Simulation summary

compound & space group & theory & result & measured \\
\hline
monoclinic zinc chromium oxide (ZnCr2O7) & P21, #4 & r2SCAN & refractive index for polarisation parallel to the b-axis 1.730; index of refraction (polarization at polar angle 49° from z, azimuth 180° from x) 1.808; index of refraction (polarization at polar angle 41° from z, azimuth 0° from x) 1.931 & - \\
tetragonal Al6 Ca4 O16 S1 & I-4, #82 & r2SCAN & ordinary refractive index 1.573; n (E ∥ c) 1.572 & Al6 Ca4 O16 S1 (cubic, distorted sodalite type, I4132): refractive index = 1.569 (at 589 nm); Al6 Ca4 O16 S1 (cubic): refractive index = 1.568 \\
rhombohedral aluminum nitride (AlN) & R3m, #160 & r2SCAN & ordinary refractive index 2.055; n (E ∥ c) 2.073 & AlN (hexagonal, P63mc): refractive index = 2.13 (single crystal, at 589 nm, in the basal plane), refractive index = 2.2 (single crystal, at 589 nm, along c) \\
trigonal ordered MgTe0.5Se0.5 & P3m1, #156 & r2SCAN & ordinary refractive index 2.152; n (E ∥ c) 2.176 & - \\
monoclinic silver scandium fluoride (Ag5ScF8) & C2, #5 & r2SCAN & refractive index for polarisation parallel to the b-axis 1.758; index of refraction (polarization at polar angle 1° from z, azimuth 0° from x) 1.767; na 1.826 & - \\
tetragonal Ge1 Te2 & I-42d, #122 & r2SCAN & ordinary refractive index 3.255; n (E ∥ c) 3.390 & - \\
orthorhombic Ge1 Hg1 Se4 Sr1 & Ama2, #40 & r2SCAN and r2SCAN+rVV10 & na 2.382; refractive index for polarisation parallel to the b-axis 2.551; n (E ∥ c) 2.851 & - \\
monoclinic Ca1 H1 Na1 O4 Si1 & P21, #4 & r2SCAN & index of refraction (polarization at polar angle 57° from z, azimuth 180° from x) 1.605; refractive index for polarisation parallel to the b-axis 1.615; index of refraction (polarization at polar angle 33° from z, azimuth 0° from x) 1.646 & - \\